Calculated properties

Compound; Space group; Theory; Remark; Result
tetragonal Fe2 Zr3; #123; DFT (r2SCAN); -; "plasma frequency 3.19 eV; rms Fermi velocity 2.95 ×10⁵ m/s; resistivity times mean free path 16.1 ×10⁻¹⁶ Ω m²; lowest plasma frequency 1.32 eV; highest plasma frequency 3.79 eV; resistivity times mean free path along best axis 11.6 ×10⁻¹⁶ Ω m²"
Sc4C2TeSe; P-6m2; DFT (r2SCAN); -; "elastic constant (C11) 212 GPa; elastic constant (C12) 64.2 GPa; elastic constant (C13) 65.7 GPa; elastic constant (C33) 221 GPa; elastic constant (C44) 80.0 GPa"
Sr3Ca5; R-3m; DFT (r2SCAN); -; "nearest neighbours (Ca–Ca) 3.94 Å; nearest neighbours (Sr–Sr) 4.08 Å"
tetragonal Ge1 La1 O1 Pt1; #129; DFT (r2SCAN); -; "mean Bader basin volume (La) 19.9 Å³; mean Bader basin volume (Pt) 22.4 Å³; mean Bader basin volume (Ge) 19.6 Å³; mean Bader basin volume (O) 13.8 Å³"
monoclinic Au3 Zn7; #12; DFT (r2SCAN); -; "elastic constant (C44) 31.2 GPa; elastic constant (C55) 21.3 GPa; elastic constant (C66) 34.2 GPa; elastic constant (C15) 7.7 GPa; elastic constant (C25) 9.8 GPa; elastic constant (C35) -7.4 GPa"
orthorhombic Au1 In1 Ni1; #74; DFT (r2SCAN); metallic, and in good metals electrons carry most of the heat; "electronic thermal conductivity by Wiedemann Franz at 300 K (PBEsol) 22 W/(m K); bulk over shear modulus 2.31; longitudinal sound speed 4.01 km/s; transverse sound speed 2.10 km/s; mean sound speed 2.35 km/s; Debye temperature 265 K; minimum lattice thermal conductivity 0.66 W/(m K)"
tetragonal Al1 Ca12 Sr3; #123; DFT (r2SCAN); -; bulk modulus 18 GPa
monoclinic Ge1 Ir1 Si1 Y2; #12; DFT (r2SCAN); -; "nearest neighbours (Ir–Si) 2.40 Å; nearest neighbours (Ir–Ge) 2.66 Å; nearest neighbours (Y–Ge) 2.88 Å; nearest neighbours (Y–Si) 2.91 Å"